First-principles data

Within DFT (PBEsol), Cu<sub>2</sub>SiSe<sub>3</sub> in Imm2 is found to have a Debye temperature Θ<sub>D</sub> from the average sound velocity of 289.9 K. Within DFT (PBEsol), MnHgBeTe<sub>3</sub> in Imm2 (remark: not the ground state) is found to have a V/N of 28.6 Å³ per atom.